amorphous In-Ga-Zn-O (In:Ga:Zn = 1:3:2), O atom (bonded to 2 In and 1 Ga; 3.48 Å from the defect) at interstitial H (charge -1; as a hydroxyl; nearest metals Zn at 2.2 Å, Ga at 2.5 Å, Ga at 2.7 Å, In at 2.8 Å and Ga at 3.0 Å) by LAK on r²SCAN geometries (remark: such values missed their lab check; a learned potential made the glass; it may ionize in a larger cell; metals trap two of the electrons, and in HSE06 such forms are almost never as stable as charge +1; includes a lasting rearrangement of the glass) → ¹⁷O quadrupole coupling constant (C_Q) 4.95 MHz
non-crystalline InGaZnO4, O atom (bonded to 2 In and 2 Zn; 2.60 Å from the defect) at an O vacancy holding two H (charge +2; as one H on metal and a hydroxyl; the missing O was bonded to 1 In and 2 Ga; nearest metals Ga at 1.9 Å, Ga at 2.1 Å, In at 2.3 Å, Zn at 2.9 Å and Zn at 3.1 Å) by HSE06 on r²SCAN geometries (remark: such values missed their lab check; a learned potential made the glass; includes a lasting rearrangement of the glass) → ¹⁷O quadrupole coupling constant (C_Q) 1.90 MHz
amorphous In-Ga-Zn oxide (In:Ga:Zn = 1:2:1), O atom (bonded to 2 In and 1 Ga at 1.79 to 2.21 Å), defect-free, quenched sample 3 by r²SCAN with semicore states (remark: such values missed their lab check; a learned potential made the glass) → ¹⁷O quadrupole coupling constant (C_Q) 3.96 MHz
amorphous In2O3, O atom (bonded to 4 In at 2.11 to 2.37 Å) (the lower in coupling of 2 such), defect-free, quenched sample 1 by DFT-r2SCAN (remark: such values missed their lab check; a learned potential made the glass) → ¹⁷O quadrupole coupling constant (C_Q) -2.98 MHz, quadrupolar asymmetry parameter ηQ 0.79
amorphous In-Ga-Zn-O (In:Ga:Zn = 2:1:3), O atom (bonded to 1 In, 1 Ga and 2 Zn; 2.65 Å from the defect) at an O vacancy holding one H (charge -1; as H on metal; the missing O was bonded to 1 In, 2 Ga and 1 Zn; nearest metals Ga at 1.3 Å, In at 1.7 Å, Zn at 2.7 Å, Ga at 3.1 Å and Zn at 3.3 Å) by DFT-r2SCAN (remark: such values missed their lab check; a learned potential made the glass; metals trap two of the electrons, and in HSE06 such forms are almost never as stable as charge +1; the sign means little, as η is near 1) → ¹⁷O quadrupole coupling constant (C_Q) -3.19 MHz, quadrupolar asymmetry parameter ηQ 0.93
amorphous In-Ga-Zn-O (In:Ga:Zn = 4:2:3), O atom (bonded to 1 In, 1 Ga and 2 Zn; 3.21 Å from the defect) at an O vacancy holding one H (charge -1; as H on metal; the missing O was bonded to 2 In and 2 Ga; nearest metals In at 1.5 Å, Zn at 1.7 Å, In at 2.3 Å, Ga at 2.8 Å and Ga at 3.7 Å) by DFT-r2SCAN (remark: such values missed their lab check; a learned potential made the glass; metals trap two of the electrons, and in HSE06 such forms are almost never as stable as charge +1) → ¹⁷O quadrupole coupling constant (C_Q) 3.44 MHz, quadrupolar asymmetry parameter ηQ 0.46
amorphous In-Ga-Zn oxide (In:Ga:Zn = 1:1:2), O atom (bonded to 1 Ga and 2 Zn at 1.80 to 1.95 Å), defect-free, quenched sample 4 by DFT-r2SCAN (remark: such values missed their lab check; a learned potential made the glass) → ¹⁷O quadrupole coupling constant (C_Q) 5.01 MHz, quadrupolar asymmetry parameter ηQ 0.30
amorphous In-Zn oxide (In:Zn = 1:3), O atom (bonded to 4 Zn; 3.80 Å from the defect) at an O vacancy holding one H (charge -1; as H on metal; the missing O was bonded to 1 In and 3 Zn; nearest metals Zn at 1.9 Å, Zn at 2.0 Å, Zn at 2.1 Å, In at 2.1 Å and Zn at 3.0 Å) by HSE06 on r²SCAN geometries (remark: such values missed their lab check; a learned potential made the glass; it may ionize in a larger cell; metals trap two of the electrons, and in HSE06 such forms are almost never as stable as charge +1; the sign means little, as η is near 1) → ¹⁷O quadrupole coupling constant (C_Q) -2.43 MHz
amorphous In-Ga-Zn-O (In:Ga:Zn = 2:1:1), O atom (bonded to 3 In and 1 Ga at 1.96 to 2.35 Å), no defects, quench #1 by HSE06 on r²SCAN geometries (remark: such values missed their lab check; a learned potential made the glass) → ¹⁷O quadrupole coupling constant (C_Q) 3.74 MHz
non-crystalline In-Ga oxide of metal composition In:Ga = 2:1, O atom (bonded to 2 In and 1 Ga at 1.81 to 2.20 Å), no defects, quench #2 by DFT-r2SCAN (remark: such values missed their lab check; a learned potential made the glass) → ¹⁷O quadrupole coupling constant (C_Q) -3.86 MHz, quadrupolar asymmetry parameter ηQ 0.82
non-crystalline In-Ga oxide of metal composition In:Ga = 1:1, O atom (bonded to 2 In and 1 Ga at 1.84 to 2.20 Å) (the lower in coupling of 2 such), no defects, quench #2 by DFT-r2SCAN (remark: such values missed their lab check; a learned potential made the glass) → ¹⁷O quadrupole coupling constant (C_Q) 4.81 MHz, quadrupolar asymmetry parameter ηQ 0.59
non-crystalline Ga-Zn oxide of metal composition Ga:Zn = 2:1, O atom (bonded to 2 Ga and 2 Zn; 2.65 Å from the defect) at interstitial H (charge -1; as H on metal; nearest metals Zn at 1.7 Å, Zn at 1.8 Å, Zn at 1.9 Å, Ga at 3.1 Å and Ga at 3.5 Å) by DFT-r2SCAN (remark: such values missed their lab check; a learned potential made the glass; usually not the lowest form at this charge; includes a lasting rearrangement of the glass) → ¹⁷O quadrupole coupling constant (C_Q) -3.63 MHz, quadrupolar asymmetry parameter ηQ 0.43